Relaxed structures from a DFT study of interstitial H near the interface of HfSiO4 on Si(001)

They can include metastable forms and reference structures, such as a clean host or a free molecule. Learned potentials proposed many of the starting structures, and made any amorphous part.

A periodic cell (H5Hf19O88Si123, charge +1), relaxed in r2SCAN:
235
Lattice="10.8885 0 0 0 10.8885 0 -1.2979 0.0441 32.6726" pbc="T T T"
O 1.208 3.918 0.042
O 9.255 1.426 0.128
O 3.607 6.815 0.068
Si 0.259 5.21 0.421
Si 4.835 5.766 0.412
Si 5.63 10.237 0.416
Si 8.112 2.497 0.609
Si 7.436 8.643 0.598
Si 10.356 0.34 0.669
Si 2.289 2.872 0.723
Si 2.553 7.92 0.699
Si 6.491 1.229 1.734
Si 9.334 4.179 1.708
Si 6.458 6.867 1.774
Si 3.848 9.522 1.828
Si 3.848 4.145 1.879
Si 9.19 9.563 1.859
Si 1.046 1.407 2.024
Si 1.11 6.707 2.028
Si 5.211 2.684 3.11
Si 7.894 5.484 3.068
Si 10.554 8.144 3.178
Si 2.474 10.877 3.198
Si 7.856 0.019 3.257
Si 10.583 2.842 3.261
Si 5.128 8.145 3.258
Si 2.508 5.421 3.364
Si 3.84 1.371 4.526
Si 6.569 4.081 4.478
Si 9.192 6.811 4.548
Si 1.095 9.48 4.51
Si 9.226 1.428 4.573
Si 6.503 9.526 4.6
Si 1.07 4.099 4.661
Si 3.828 6.818 4.675
Si 10.588 10.849 5.834
Si 5.152 0.018 5.941
Si 2.503 2.736 5.91
Si 7.872 2.756 5.942
Si 5.221 5.425 5.925
Si 7.862 8.164 5.949
Si 10.582 5.494 5.951
Si 2.427 8.184 5.965
Si 1.295 1.127 7.09
Si 6.506 1.394 7.291
Si 3.83 4.1 7.298
Si 9.171 4.177 7.31
Si 1.048 6.844 7.311
Si 6.511 6.813 7.334
Si 3.803 9.54 7.321
Si 9.244 9.544 7.278
H 0.276 2.032 7.906
Si 7.865 0.017 8.625
Si 2.439 5.48 8.623
Si 5.17 2.751 8.665
Si 7.847 5.493 8.733
Si -0.303 8.201 8.663
Si 5.146 8.177 8.689
Si 2.468 10.86 8.741
Si 10.369 2.967 8.914
Si 3.82 1.417 10.034
Si 3.755 6.825 10.044
Si 6.527 9.555 10.034
Si 9.138 1.35 10.085
Si 6.485 4.103 10.075
Si 1.126 4.171 10.07
Si 9.235 6.867 10.052
Si 1.035 9.525 10.061
Si 5.167 0.042 11.388
Si 2.482 2.778 11.402
Si -0.28 5.52 11.401
Si 5.117 5.481 11.415
Si 2.402 8.174 11.436
Si 7.868 8.201 11.429
Si -0.329 10.9 11.393
Si 7.799 2.719 11.459
Si 1.086 1.386 12.645
Si 9.227 4.124 12.679
Si 3.813 9.563 12.724
Si 3.812 4.132 12.84
Si 1.053 6.825 12.847
Si 6.476 6.839 12.772
Si 9.211 9.565 12.812
Si 6.449 1.358 12.872
Si -0.247 2.765 13.94
Si 2.425 0.046 14.014
Si 7.831 5.41 14.056
Si 5.151 8.252 14.148
Si 2.448 5.484 14.217
Si -0.344 8.187 14.182
Si 7.827 10.872 14.22
Si 5.125 2.756 14.261
Si 9.294 1.459 15.299
Si 1.034 4.046 15.43
Si 9.065 6.832 15.443
Si 1.132 9.575 15.412
Si 3.643 1.387 15.518
Si 6.582 4.083 15.59
Si 3.837 6.881 15.558
Si 6.503 9.502 15.693
Si -0.156 0.202 16.612
Si -0.518 5.315 16.596
Si 5.601 5.885 16.726
Si 8.34 2.975 16.808
Si 2.716 8.536 16.835
Si 4.88 10.797 16.831
Si 1.988 2.45 16.9
Si 7.3 7.552 16.9
O 9.34 4.215 17.254
O 0.871 1.283 17.368
O 3.835 9.644 17.515
H 9.95 10.338 17.622
O 0.308 6.199 17.671
O 5.34 0.823 18.113
O 8.189 2.039 18.1
H 5.223 5.526 18.114
O 2.047 8.222 18.289
O 2.356 2.986 18.377
O 7.61 7.546 18.506
Hf 0.561 7.173 19.326
O 3.13 0.645 19.618
Si 4.763 1.002 19.611
O -0.332 0.452 19.84
O 9.889 8.569 19.775
Hf 3.174 9.423 19.923
Hf 8.819 1.722 19.966
Hf 1.498 2.104 20
O 9.793 5.888 20.006
O -0.134 3.265 20.149
O 4.136 7.736 20.077
O 5.071 2.451 20.229
O 4.319 5.049 20.245
O 7.486 0.389 20.303
O 1.93 6.252 20.32
O 8.302 3.64 20.444
Hf 8.222 7.293 20.376
O 1.246 9.209 20.357
Si -0.253 9.845 20.516
O 5.178 10.539 20.476
Si 9.692 4.391 20.722
Si 3.502 6.373 20.729
Si 4.228 3.625 21.009
O 2.686 3.179 21.1
O 7.579 8.991 21.278
Si 6.6 10.364 21.447
O 7.026 6.227 21.657
O 1.371 0.951 21.89
O 9.314 1.664 22.106
O 3.15 9.762 22.059
O -0.65 9.911 22.078
O 9.934 4.733 22.297
O 3.608 6.576 22.309
O 9.278 7.363 22.348
O 4.89 3.885 22.498
O 5.716 9.245 22.61
Si 2.651 0.299 22.722
O 6.895 0.572 22.657
O 3.824 1.353 22.912
Si 8.002 1.67 23.125
Si 9.644 6.037 23.225
Hf 7.329 8.005 23.203
Hf -0.199 0.4 23.322
Hf 6.537 5.041 23.329
Hf 4.117 8.187 23.333
O 7.32 3.112 23.372
O 5.72 6.965 23.907
O 2.065 7.994 24.021
O 8.232 5.907 24.058
O 1.837 10.907 24.109
Hf 4.564 2.679 24.194
O 0.029 6.183 24.183
O 8.891 0.997 24.353
O 7.82 9.145 24.666
Si 1.331 6.815 24.881
O 5.665 1.301 25.014
O -0.246 10.02 24.957
O 5.608 4.383 25.164
O 2.434 5.663 25.206
O 3.958 9.212 25.167
O 3.002 3.109 25.323
Hf 1.729 9.429 25.723
Hf 8.848 10.322 25.797
Si 2.518 4.385 26.198
O 0.956 7.674 26.204
Si 5.9 1.096 26.577
Si 4.525 9.265 26.687
O 7.437 0.68 26.916
O -1.062 1.175 26.944
O 1.057 4.272 26.92
O 5.65 8.162 27.061
O 5.054 10.727 27.084
Hf 5.704 4.421 27.2
O 1.194 10.612 27.232
O 5.617 2.493 27.302
O 3.576 4.605 27.441
O 8.969 9.172 27.403
O 3.159 9.093 27.527
O 7.62 4.715 27.724
Si 0.201 0.772 27.814
O 1.129 2.011 28.384
O 5.182 6.139 28.636
Si 5.794 7.646 28.617
Hf 8.398 1.098 28.672
Hf 0.594 4.088 28.765
O 9.563 3.208 28.878
Si 8.461 8.891 28.9
O 3.538 0.84 29.05
Si 8.641 4.601 28.973
O -0.927 5.614 29.043
O 7.377 7.675 29
O -0.599 0.307 29.183
O 5.245 3.803 29.541
O 7.833 10.267 29.467
Si 2.31 1.691 29.563
O 1.616 5.712 29.626
O 4.9 8.56 29.588
Hf 3.34 9.769 29.635
Hf 3.675 5.039 29.678
O 7.172 2.073 29.788
O -1.093 8.508 29.812
O 2.403 3.303 29.885
O 1.606 8.761 29.911
O 7.72 4.556 30.32
Si 6.546 3.404 30.418
Hf 0.172 7.011 30.363
O 1.576 0.66 30.593
Hf 0.195 10.093 30.717
O 3.844 10.257 31.548
O 3.983 5.378 31.576
O -0.947 6.089 31.702
H 6.571 8.278 31.907
O 6.115 3.199 31.958
O 0.403 8.414 32.045
O -1.032 10.777 32.042
H 1.702 2.2 32.318

A periodic cell (H5Hf19O88Si123, net moment 1 μB), relaxed in r2SCAN:
235
Lattice="10.8885 0 0 0 10.8885 0 -1.2979 0.0441 32.6726" pbc="T T T"
O 1.2 3.892 0.014
O 9.222 1.412 0.133
O 3.595 6.816 0.061
Si 0.255 5.184 0.414
Si 4.819 5.764 0.427
Si 5.595 10.233 0.417
Si 8.085 2.49 0.62
Si 7.407 8.641 0.595
Si 10.331 0.333 0.675
Si 2.279 2.864 0.732
Si 2.537 7.91 0.71
Si 6.431 1.231 1.719
Si 9.324 4.169 1.711
Si 6.441 6.866 1.785
Si 3.823 9.519 1.841
Si 3.826 4.147 1.897
Si 9.166 9.551 1.855
Si 1.027 1.401 2.027
Si 1.094 6.677 2.022
Si 5.172 2.678 3.14
Si 7.884 5.477 3.072
Si 7.797 0.009 3.223
Si 10.536 8.118 3.162
Si 2.452 10.882 3.217
Si 10.576 2.838 3.274
Si 5.106 8.143 3.269
Si 2.492 5.418 3.385
Si 9.149 1.427 4.518
Si 6.556 4.082 4.488
Si 1.071 9.452 4.485
Si 3.795 1.375 4.577
Si 9.182 6.802 4.557
Si 6.48 9.526 4.61
Si 1.066 4.092 4.689
Si 3.81 6.826 4.696
Si 10.383 10.706 5.651
Si 7.876 2.767 5.949
Si 5.23 5.445 5.936
Si 5.143 0.026 5.96
Si 2.497 2.766 5.982
Si 10.574 5.492 5.962
Si 7.84 8.149 5.954
Si 2.412 8.204 5.984
H 0.434 0.699 6.612
Si 6.519 1.399 7.301
Si 3.856 4.131 7.308
Si 9.24 4.117 7.333
Si 1.054 6.843 7.323
Si 9.208 9.516 7.28
Si 3.785 9.568 7.343
Si 6.527 6.802 7.355
Si 1.346 1.629 7.646
Si 7.894 0.035 8.637
Si 2.454 5.488 8.647
Si 5.191 2.763 8.676
Si 7.904 5.471 8.725
Si -0.279 8.222 8.665
Si 5.16 8.194 8.694
Si 2.51 0.018 8.805
Si -0.289 2.816 8.765
Si 9.223 1.38 10.041
Si 6.56 9.566 10.039
Si 3.882 1.421 10.083
Si 6.528 4.106 10.078
Si 1.123 4.168 10.065
Si 3.78 6.837 10.054
Si 9.267 6.874 10.054
Si 1.07 9.54 10.075
Si -0.304 0.024 11.394
Si 5.24 0.059 11.423
Si 7.868 2.719 11.437
Si 2.512 2.802 11.396
Si -0.232 5.544 11.406
Si 5.153 5.488 11.415
Si 2.435 8.188 11.449
Si 7.901 8.209 11.428
Si 1.122 1.401 12.64
Si 9.268 4.142 12.672
Si 3.853 9.581 12.73
Si 3.844 4.14 12.843
Si 6.508 6.85 12.772
Si 9.245 9.576 12.817
Si 6.527 1.377 12.886
Si 1.087 6.846 12.862
Si -0.21 2.779 13.936
Si 2.459 0.064 14.014
Si 7.868 5.422 14.05
Si 2.485 5.496 14.221
Si -0.305 8.208 14.196
Si 5.186 8.265 14.152
Si 7.881 10.885 14.242
Si 5.17 2.766 14.258
Si 9.35 1.474 15.314
Si 1.07 4.056 15.432
Si 9.1 6.843 15.444
Si 1.172 9.599 15.425
Si 3.682 1.399 15.521
Si 6.62 4.096 15.587
Si 3.875 6.89 15.562
Si 6.539 9.513 15.699
Si -0.1 0.229 16.637
Si -0.488 5.321 16.594
Si 5.638 5.893 16.729
Si 8.373 2.988 16.805
Si 2.753 8.542 16.834
Si 4.911 10.805 16.836
Si 2.035 2.473 16.907
Si 7.333 7.562 16.898
O 9.374 4.223 17.267
O 0.921 1.307 17.425
O 3.866 9.652 17.54
H 9.999 10.359 17.638
O 0.334 6.203 17.679
O 5.365 0.836 18.122
O 8.208 2.055 18.103
H 5.266 5.539 18.121
O 2.086 8.22 18.296
O 2.405 3.018 18.385
O 7.632 7.553 18.512
Hf 0.581 7.184 19.322
O 3.148 0.653 19.621
Si 4.78 1.01 19.614
O -0.325 0.463 19.844
O 9.907 8.575 19.78
Hf 3.194 9.425 19.896
Hf 8.829 1.733 19.962
Hf 1.51 2.105 19.968
O 9.81 5.897 20.011
O -0.122 3.27 20.144
O 4.151 7.741 20.111
O 5.086 2.456 20.241
O 7.5 0.396 20.305
O 4.323 5.053 20.256
O 1.937 6.263 20.335
O 1.264 9.231 20.342
O 8.316 3.65 20.449
Hf 8.239 7.298 20.374
Si -0.237 9.855 20.514
O 5.193 10.544 20.477
Si 9.709 4.398 20.721
Si 3.508 6.375 20.746
Si 4.228 3.626 21.012
O 2.689 3.173 21.095
O 7.594 8.997 21.28
Si 6.614 10.37 21.445
O 7.035 6.233 21.661
O 1.377 0.956 21.885
O 9.325 1.672 22.11
O 3.159 9.766 22.056
O -0.634 9.913 22.077
O 9.95 4.737 22.297
O 3.61 6.566 22.329
O 9.286 7.366 22.357
O 4.89 3.888 22.504
O 5.728 9.25 22.609
Si 2.656 0.303 22.713
O 6.905 0.576 22.658
O 3.828 1.357 22.914
Si 8.01 1.677 23.125
Si 9.65 6.037 23.228
Hf 7.335 8.009 23.201
Hf -0.19 0.408 23.316
Hf 6.538 5.048 23.329
Hf 4.12 8.197 23.322
O 7.325 3.117 23.372
O 5.726 6.971 23.906
O 2.069 7.997 24.022
O 8.238 5.901 24.059
O 1.843 10.91 24.103
Hf 4.564 2.683 24.197
O 0.034 6.182 24.189
O 8.896 1.004 24.355
O 7.827 9.148 24.666
Si 1.333 6.82 24.884
O 5.663 1.3 25.015
O -0.242 10.029 24.955
O 5.608 4.385 25.168
O 2.434 5.668 25.216
O 3.968 9.219 25.155
O 2.997 3.113 25.321
Hf 1.734 9.436 25.719
Hf 8.854 10.328 25.795
Si 2.514 4.386 26.202
O 0.952 7.683 26.201
Si 5.898 1.094 26.578
Si 4.525 9.263 26.68
O 7.437 0.686 26.915
O -1.062 1.177 26.948
O 1.053 4.27 26.924
O 5.645 8.154 27.052
O 5.058 10.721 27.086
Hf 5.697 4.418 27.208
O 1.197 10.622 27.225
O 5.606 2.489 27.303
O 3.572 4.601 27.445
O 8.969 9.175 27.402
O 3.153 9.091 27.509
O 7.616 4.71 27.724
Si 0.199 0.772 27.819
O 1.122 2.012 28.392
O 5.177 6.137 28.637
Si 5.789 7.644 28.611
Hf 8.397 1.096 28.674
Hf 0.59 4.09 28.771
O 9.559 3.206 28.881
Si 8.459 8.891 28.899
Si 8.638 4.599 28.973
O -0.931 5.611 29.035
O 7.372 7.675 28.99
O 3.526 0.839 29.055
O -0.602 0.298 29.182
O 5.243 3.804 29.539
O 7.824 10.266 29.462
Si 2.3 1.691 29.574
O 1.613 5.712 29.626
O 4.893 8.562 29.573
Hf 3.329 9.765 29.637
Hf 3.67 5.037 29.692
O 7.168 2.075 29.783
O -1.103 8.506 29.817
O 2.399 3.303 29.892
O 1.594 8.763 29.903
O 7.716 4.556 30.318
Si 6.543 3.403 30.422
Hf 0.168 7.012 30.373
O 1.561 0.666 30.602
Hf 0.184 10.093 30.733
O 3.811 10.233 31.542
O 3.969 5.374 31.584
O -0.948 6.074 31.694
H 6.528 8.27 31.901
O 6.108 3.198 31.956
O 0.393 8.412 32.045
O -1.057 10.78 32.037
H 1.718 2.192 32.344

A periodic cell (H5Hf19O88Si123, charge -1), relaxed in r2SCAN:
235
Lattice="10.8885 0 0 0 10.8885 0 -1.2979 0.0441 32.6726" pbc="T T T"
O 1.203 3.934 0.044
O 9.238 1.431 0.127
O 3.58 6.812 0.051
Si 4.814 5.772 0.441
Si 5.624 10.246 0.444
Si 0.247 5.216 0.453
Si 8.097 2.499 0.631
Si 7.428 8.65 0.619
Si 10.345 0.353 0.683
Si 2.276 2.885 0.744
Si 2.545 7.921 0.727
Si 9.321 4.182 1.727
Si 6.466 1.242 1.759
Si 6.444 6.874 1.791
Si 3.837 9.531 1.847
Si 3.834 4.151 1.909
Si 9.188 9.572 1.871
Si 1.037 1.415 2.041
Si 1.101 6.713 2.059
Si 7.88 5.487 3.086
Si 2.472 0.005 3.226
Si 5.173 2.678 3.159
Si 10.556 8.169 3.209
Si 7.846 0.028 3.265
Si 10.581 2.856 3.287
Si 5.115 8.15 3.279
Si 2.49 5.415 3.4
Si 6.552 4.085 4.499
Si 1.081 9.524 4.546
Si 3.773 1.406 4.602
Si 9.216 1.43 4.578
Si 9.185 6.82 4.557
Si 6.496 9.534 4.612
Si 1.089 4.07 4.715
Si 3.814 6.823 4.699
Si 5.148 0.038 5.943
Si 10.585 0.01 5.861
Si 10.581 5.498 5.944
Si 7.882 2.777 5.952
Si 5.193 5.41 5.951
Si 2.425 8.209 5.986
Si 7.851 8.163 5.961
Si 2.341 2.606 6.068
Si 6.515 1.401 7.298
Si 3.778 4.055 7.275
Si 9.229 4.155 7.327
Si 1.053 6.841 7.317
Si 6.514 6.792 7.341
Si 3.82 9.562 7.335
Si 9.243 9.552 7.258
Si 0.878 1.171 7.534
H -0.078 0.243 8.546
Si 7.892 0.03 8.625
Si 2.453 5.472 8.627
Si -0.316 2.82 8.703
Si 5.171 2.766 8.658
Si 7.884 5.479 8.717
Si -0.287 8.221 8.652
Si 5.163 8.181 8.685
Si 2.504 10.883 8.739
Si 3.856 1.409 10.039
Si 9.226 1.386 10.007
Si 1.106 4.149 10.025
Si 3.773 6.825 10.037
Si 9.264 6.867 10.037
Si 1.072 9.543 10.042
Si 6.549 9.566 10.023
Si 6.512 4.102 10.064
Si -0.31 0.021 11.355
Si 5.2 0.046 11.394
Si 7.845 2.7 11.412
Si 2.494 2.788 11.372
Si -0.25 5.51 11.38
Si 5.143 5.481 11.399
Si 2.414 8.168 11.424
Si 7.897 8.207 11.414
Si 1.104 1.386 12.623
Si 9.244 4.122 12.653
Si 3.832 9.56 12.71
Si 3.83 4.128 12.82
Si 1.074 6.818 12.835
Si 6.5 6.843 12.755
Si 9.244 9.578 12.795
Si 6.495 1.367 12.858
Si -0.227 2.766 13.92
Si 2.445 0.05 13.996
Si 7.858 5.412 14.036
Si 5.173 8.257 14.135
Si 5.151 2.754 14.241
Si 2.471 5.48 14.204
Si -0.317 8.193 14.169
Si 7.861 10.876 14.215
Si 9.331 1.461 15.299
Si 1.056 4.042 15.417
Si 9.09 6.835 15.431
Si 1.158 9.584 15.409
Si 3.665 1.385 15.507
Si 3.864 6.878 15.544
Si 6.604 4.085 15.571
Si 6.526 9.504 15.685
Si -0.117 0.214 16.622
Si -0.501 5.307 16.578
Si 5.629 5.885 16.714
Si 8.359 2.978 16.79
Si 2.742 8.531 16.817
Si 4.898 10.796 16.824
Si 2.018 2.458 16.89
Si 7.324 7.553 16.886
O 9.361 4.213 17.258
O 0.904 1.292 17.417
O 3.851 9.644 17.543
H 9.987 10.35 17.632
O 0.321 6.181 17.678
O 5.355 0.827 18.114
O 8.199 2.056 18.102
H 5.256 5.534 18.107
O 2.081 8.204 18.287
O 2.39 3.001 18.374
O 7.625 7.542 18.508
Hf 0.577 7.17 19.307
O 3.144 0.645 19.622
Si 4.776 1.002 19.607
O -0.325 0.456 19.84
O 9.907 8.565 19.775
Hf 8.828 1.729 19.95
Hf 3.19 9.413 19.866
Hf 1.505 2.093 19.953
O 9.803 5.889 20.011
O -0.127 3.262 20.142
O 4.146 7.732 20.11
O 5.082 2.446 20.239
O 7.504 0.389 20.3
O 4.318 5.044 20.259
O 1.931 6.254 20.332
O 1.266 9.228 20.332
Hf 8.235 7.292 20.363
O 8.312 3.642 20.455
Si -0.236 9.847 20.506
O 5.195 10.537 20.47
Si 9.705 4.39 20.72
Si 3.501 6.367 20.745
Si 4.223 3.614 21.011
O 2.684 3.16 21.087
O 7.592 8.99 21.274
Si 6.614 10.364 21.438
O 7.034 6.226 21.659
O 1.375 0.948 21.884
O 3.162 9.76 22.05
O 9.327 1.663 22.107
O -0.632 9.902 22.07
O 9.952 4.731 22.297
O 3.605 6.562 22.327
O 9.283 7.361 22.356
O 4.885 3.878 22.504
O 5.729 9.246 22.606
Si 2.656 0.295 22.708
O 6.906 0.571 22.651
O 3.825 1.352 22.92
Si 8.012 1.671 23.12
Si 9.648 6.032 23.225
Hf 7.334 8.005 23.196
Hf -0.19 0.397 23.311
Hf 6.536 5.042 23.327
Hf 4.116 8.197 23.314
O 7.326 3.111 23.368
O 5.725 6.967 23.899
O 2.068 7.992 24.02
O 8.237 5.891 24.058
O 1.844 10.898 24.099
Hf 4.564 2.678 24.202
O 0.031 6.18 24.188
O 8.895 0.997 24.352
O 7.833 9.14 24.663
Si 1.332 6.817 24.882
O 5.671 1.298 25.014
O -0.242 10.022 24.952
O 5.611 4.38 25.169
O 2.43 5.662 25.212
O 3.971 9.208 25.156
O 2.997 3.11 25.327
Hf 1.742 9.431 25.723
Hf 8.858 10.323 25.797
Si 2.517 4.386 26.208
O 0.954 7.679 26.2
Si 5.904 1.091 26.578
Si 4.524 9.258 26.684
O 7.442 0.684 26.919
O -1.058 1.175 26.95
O 1.058 4.273 26.934
O 5.647 8.151 27.054
O 5.063 10.717 27.079
Hf 5.7 4.416 27.218
O 1.205 10.635 27.208
O 5.604 2.486 27.298
O 3.579 4.608 27.442
O 8.979 9.17 27.402
O 3.151 9.094 27.509
O 7.622 4.704 27.731
Si 0.207 0.774 27.819
O 1.128 2.014 28.396
O 5.184 6.139 28.644
Si 5.798 7.645 28.615
Hf 8.407 1.093 28.681
Hf 0.595 4.093 28.784
O 9.565 3.198 28.888
Si 8.475 8.885 28.903
Si 8.643 4.592 28.984
O 7.383 7.673 28.988
O 3.537 0.845 29.051
O -0.927 5.603 29.052
O -0.589 0.292 29.181
O 5.247 3.805 29.536
O 7.838 10.26 29.463
Si 2.311 1.693 29.576
O 1.616 5.713 29.638
O 4.906 8.569 29.573
Hf 3.674 5.043 29.709
Hf 3.347 9.78 29.672
O 7.164 2.072 29.773
O -1.086 8.502 29.819
O 2.407 3.306 29.891
O 1.619 8.772 29.925
O 7.718 4.547 30.324
Si 6.542 3.395 30.428
Hf 0.178 7.014 30.411
O 1.579 0.663 30.602
Hf 0.194 10.097 30.748
O 3.97 5.382 31.59
O 3.849 10.257 31.556
O -0.955 6.093 31.715
H 6.548 8.289 31.92
O 6.104 3.186 31.957
O -1.051 10.803 32.031
O 0.393 8.423 32.058
H 1.691 2.229 32.327

A periodic cell (H5Hf19O88Si123, charge -1), relaxed in r2SCAN:
235
Lattice="10.8885 0 0 0 10.8885 0 -1.2979 0.0441 32.6726" pbc="T T T"
O 1.194 3.937 0.045
O 9.239 1.43 0.127
O 3.578 6.813 0.05
Si 4.813 5.773 0.439
Si 5.626 10.248 0.446
Si 0.243 5.223 0.457
Si 8.101 2.503 0.629
Si 7.426 8.649 0.615
Si 10.341 0.347 0.684
Si 2.271 2.888 0.737
Si 2.545 7.922 0.728
Si 9.321 4.184 1.731
Si 6.478 1.243 1.758
Si 6.444 6.874 1.788
Si 3.838 9.53 1.849
Si 3.825 4.153 1.901
Si 9.188 9.559 1.872
Si 1.037 1.413 2.034
Si 1.098 6.724 2.063
Si 5.18 2.689 3.137
Si 7.887 5.501 3.086
Si 10.544 8.161 3.231
Si 2.458 10.884 3.226
Si 7.855 0.022 3.266
Si 10.586 2.851 3.286
Si 5.118 8.148 3.279
Si 2.486 5.42 3.398
Si 6.554 4.093 4.475
Si 3.803 1.385 4.566
Si 9.224 1.425 4.582
Si 9.203 6.79 4.59
Si 1.073 9.52 4.569
Si 6.496 9.536 4.611
Si 1.045 4.119 4.715
Si 3.811 6.827 4.698
Si 10.617 0.042 5.917
Si 7.843 2.748 5.903
Si 5.221 5.438 5.941
Si 7.87 8.178 5.948
Si 5.132 0.016 5.955
Si 2.448 2.721 5.965
Si 10.468 5.389 6.046
Si 2.397 8.178 5.995
Si 1.115 1.351 7.329
Si 6.508 1.387 7.279
Si 3.821 4.101 7.296
Si 1.01 6.798 7.298
Si 6.524 6.838 7.338
Si 3.775 9.548 7.337
Si 9.254 9.554 7.278
Si 9.05 3.925 7.534
Si 7.89 0.029 8.625
H 8.129 2.967 8.579
Si 2.444 5.482 8.628
Si 2.448 0.013 8.716
Si -0.205 2.712 8.704
Si 5.184 2.759 8.653
Si 7.859 5.534 8.741
Si -0.28 8.207 8.658
Si 5.15 8.195 8.686
Si 3.837 1.414 10.025
Si 9.221 1.394 9.999
Si 1.14 4.118 10.026
Si 6.522 4.105 10.049
Si 3.775 6.823 10.038
Si 6.556 9.559 10.024
Si 9.258 6.883 10.052
Si 1.066 9.534 10.057
Si 5.198 0.048 11.377
Si 7.859 2.713 11.399
Si 2.509 2.785 11.394
Si -0.249 5.492 11.359
Si 5.136 5.467 11.401
Si 2.424 8.172 11.423
Si 7.892 8.207 11.432
Si -0.329 10.895 11.366
Si 1.103 1.377 12.619
Si 9.25 4.121 12.657
Si 3.838 9.567 12.709
Si 6.504 1.37 12.841
Si 3.835 4.129 12.837
Si 1.071 6.81 12.819
Si 6.491 6.835 12.756
Si 9.239 9.566 12.812
Si -0.224 2.76 13.92
Si 2.445 0.049 13.997
Si 7.857 5.409 14.036
Si 5.173 8.254 14.135
Si 5.162 2.751 14.241
Si 2.467 5.48 14.204
Si -0.317 8.177 14.17
Si 7.856 10.876 14.215
Si 9.328 1.459 15.298
Si 1.054 4.039 15.417
Si 9.091 6.825 15.436
Si 1.16 9.575 15.403
Si 3.671 1.383 15.504
Si 3.861 6.878 15.545
Si 6.611 4.081 15.574
Si 6.524 9.503 15.685
Si -0.117 0.206 16.614
Si -0.5 5.3 16.584
Si 5.628 5.881 16.712
Si 8.362 2.975 16.794
Si 2.743 8.53 16.818
Si 4.899 10.795 16.825
Si 2.02 2.453 16.886
Si 7.323 7.551 16.885
O 9.366 4.205 17.27
O 0.907 1.284 17.403
O 3.85 9.645 17.545
H 9.992 10.342 17.627
O 0.323 6.178 17.68
O 5.354 0.826 18.115
O 8.198 2.049 18.103
H 5.256 5.53 18.105
O 2.079 8.205 18.288
O 2.386 2.995 18.372
O 7.623 7.542 18.507
Hf 0.577 7.17 19.308
O 3.144 0.646 19.624
Si 4.776 1.003 19.608
O -0.324 0.457 19.84
O 9.907 8.565 19.775
Hf 3.189 9.414 19.867
Hf 8.828 1.729 19.951
Hf 1.505 2.095 19.956
O 9.802 5.889 20.011
O -0.127 3.263 20.143
O 4.145 7.733 20.11
O 5.082 2.448 20.239
O 7.505 0.389 20.302
O 4.318 5.046 20.258
O 1.931 6.255 20.334
O 1.266 9.229 20.334
Hf 8.234 7.293 20.362
O 8.311 3.642 20.454
Si -0.236 9.848 20.506
O 5.195 10.538 20.471
Si 9.704 4.391 20.72
Si 3.501 6.369 20.745
Si 4.223 3.616 21.011
O 2.684 3.163 21.088
O 7.591 8.99 21.274
Si 6.614 10.365 21.439
O 7.034 6.227 21.659
O 1.375 0.95 21.886
O 9.327 1.664 22.108
O 3.162 9.762 22.051
O -0.633 9.904 22.069
O 9.95 4.732 22.296
O 3.607 6.563 22.327
O 9.283 7.362 22.355
O 4.886 3.88 22.504
O 5.729 9.247 22.607
Si 2.656 0.296 22.709
O 6.906 0.572 22.653
O 3.825 1.354 22.921
Si 8.012 1.672 23.121
Si 9.648 6.033 23.224
Hf 7.335 8.005 23.196
Hf -0.19 0.398 23.311
Hf 6.536 5.043 23.327
Hf 4.117 8.198 23.316
O 7.324 3.111 23.369
O 5.725 6.968 23.9
O 2.069 7.994 24.019
O 8.237 5.894 24.058
O 1.845 10.9 24.1
Hf 4.566 2.679 24.202
O 0.032 6.181 24.187
O 8.895 0.998 24.353
O 7.833 9.141 24.663
Si 1.332 6.819 24.881
O 5.671 1.298 25.015
O -0.242 10.023 24.953
O 5.611 4.382 25.169
O 2.43 5.663 25.211
O 3.971 9.209 25.157
O 2.999 3.112 25.326
Hf 1.742 9.432 25.724
Hf 8.858 10.323 25.797
Si 2.518 4.388 26.207
O 0.954 7.68 26.2
Si 5.904 1.092 26.579
Si 4.524 9.26 26.686
O 7.442 0.684 26.919
O -1.058 1.176 26.95
O 1.06 4.274 26.933
O 5.649 8.155 27.056
O 5.061 10.72 27.081
Hf 5.701 4.418 27.218
O 1.204 10.636 27.209
O 5.606 2.489 27.298
O 3.58 4.611 27.441
O 8.979 9.17 27.402
O 3.152 9.095 27.511
O 7.623 4.707 27.73
Si 0.206 0.775 27.82
O 1.128 2.015 28.397
O 5.185 6.141 28.643
Si 5.799 7.647 28.617
Hf 8.407 1.094 28.681
Hf 0.596 4.095 28.783
O 9.565 3.2 28.886
Si 8.475 8.886 28.904
Si 8.644 4.594 28.983
O 7.384 7.674 28.989
O 3.536 0.846 29.053
O -0.926 5.605 29.053
O -0.589 0.293 29.181
O 5.248 3.807 29.536
O 7.837 10.262 29.462
Si 2.31 1.695 29.577
O 1.616 5.715 29.637
O 4.907 8.57 29.575
Hf 3.674 5.045 29.707
Hf 3.348 9.781 29.674
O 7.165 2.074 29.773
O -1.086 8.504 29.819
O 2.408 3.308 29.89
O 1.619 8.775 29.926
O 7.718 4.549 30.323
Si 6.543 3.398 30.427
Hf 0.178 7.016 30.412
O 1.577 0.667 30.605
Hf 0.194 10.099 30.749
O 3.969 5.385 31.587
O 3.849 10.261 31.559
O -0.955 6.099 31.718
H 6.54 8.29 31.914
O 6.106 3.189 31.956
O -1.056 10.799 32.031
O 0.395 8.427 32.059
H 1.684 2.237 32.316
